DFT results

Q: What does hybrid DFT (HSE06) give for interstitial H near the interface of Hf0.5Zr0.5O2/SiO2 on Si(001) (1.5 Å into the amorphous Hf0.5Zr0.5O2 from interface 3, the second interface of SiO2 with Hf0.5Zr0.5O2, bonded to 1 O at charge +1, bonded to 1 Hf at charge -1) (remark: one site in one model; this method missed its lab check)?
A: The effective correlation energy U (charge 0) is -2.87 eV.

Q: What does DFT (r2SCAN) give for the N-for-O substitution in amorphous In-Ga oxide with 1 In to every 1 Ga (O site originally coordinated by two Ga at 1.98 and 2.04 Å and two In at 2.16 and 2.54 Å) (remark: a learned potential made the glass; not checked against measurements, and a related check on crystals missed; a single hole may be bound too weakly; one site in one model)?
A: The effective correlation energy U is -0.51 eV.

Q: What does hybrid DFT (HSE06) give for interstitial H near the interface of amorphous Al2O3 on β-Ga2O3(-201) (0.0 Å into the β-Ga2O3 from interface 2, bonded to 1 O at charge +1, bonded to 1 Ga at charge -1) (remark: one site in one model; the H stays a proton, with its electrons on the stack's own atoms; its depth differs with its charge; this method missed its lab check)?
A: The effective correlation energy U (charge 0) is -2.17 eV.

Task: estimate the TASK result for C on Si's site near the interface of nitrided SiO2 on 4H-SiC(11-20) (2.3 Å into the 4H-SiC from interface 2, at a site bonded to 3 C + 1 N) (remark: one site in one model; the same calculation in HSE06 missed its lab check).
Answer: effective correlation energy U (charge 0) 3.44 eV and effective correlation energy U (charge -1) 0.12 eV